Compound, Symmetry, System, Theory, Cell length a [Å], c-axis length [Å], avg. dopant–NN distance (6 neighbors) [Å], Lattice volume change on a per-atom basis [%]
CdPb2S2Se, I4/mmm, "aluminum dopant on a lead site (Al(Pb)), 1 in every 10 substituted", GGA-PBEsol, 4.073, 17.48, 2.628, -1.844